| Formula | Case | Method | Remark | log10 of the relative uptake rate on Cu(111) versus HfO2 at 150 °C | log10 of the relative uptake rate on Cu(111) versus HfO2 at 250 °C | log10 of the relative uptake rate on Cu(111) versus HfO2 at 350 °C |
|---|---|---|---|---|---|---|
| clean Cu(111) surface versus an a-HfO2 surface with 6.7 OH groups per nm² | initial uptake of (cyclopentadienyl)tris(dimethylamido)hafnium after the inhibitor pyridine (100 Pa; a layer with a one-molecule gap in each cell wherever it stays), precursor partial pressure 10 Pa | transition-state theory on rev-vdW-DF2//r²SCAN+rVV10 (no better than guessing on published processes) | this method missed its lab check on sticking probabilities; first steps on ideal surfaces, not a film's selectivity; one patch of a glass that a learned potential made; this approach missed its lab check on selectivity; uptake on Cu(111) is rough | -1.6 | -2.5 | -2.8 |